| Formula | Theory | Valence-band offset (BaSe3 minus HfZrO4) [eV] | Conduction-band offset (BaSe3 minus HfZrO4) [eV] |
|---|---|---|---|
| BaSe3 (001) (P-421m)/HfZrO4 (001) (P21) [ferroelectric hafnia (100)] interface | r2SCAN+rVV10 with HSE06 band edges | 2.09 | -1.77 |